| Compound | Space group | Theory | Result |
|---|---|---|---|
| SbB3S6 | P-1, no. 2 | r2SCAN | density 2.07 g/cm³; energy above competing phases 9 meV/atom; cohesive energy 4.33 eV/atom |
| La2MnO4 | I4/mmm, no. 139 | r2SCAN+rVV10 | density 6.80 g/cm³; energy above competing phases 95 meV/atom; cohesive energy 6.48 eV/atom; states at Fermi level 0.12 per eV per atom |
| Mn9Pt8B2 | Cmmm, no. 65 | r2SCAN | density 13.38 g/cm³; energy above competing phases 61 meV/atom; cohesive energy 5.21 eV/atom; states at Fermi level 0.16 per eV per atom |
| KCrCl3 | Pnma, no. 62 | PBE | density 2.69 g/cm³; energy above competing phases 54 meV/atom; cohesive energy 3.26 eV/atom; states at Fermi level 0.20 per eV per atom |